First-principles data

r²SCAN run on ThZrGe2O8 (I-4m2) finished: computed band gap = 4.49 eV